Computed values

Calculations on an O atom (bonded to 1 In and 2 Ga; 2.90 Å from the defect) at interstitial H (charge +1; as a hydroxyl; nearest metals In at 2.5 Å, In at 2.7 Å, In at 2.7 Å, Zn at 2.7 Å and Ga at 2.7 Å) in amorphous InGaZnO4 cooled from the melt at 3 K/ps with r²SCAN (remark: such values missed their lab check; a learned potential made the glass) yield a ¹⁷O quadrupole coupling constant (C_Q) of 4.81 MHz and a η (EFG) of 0.41.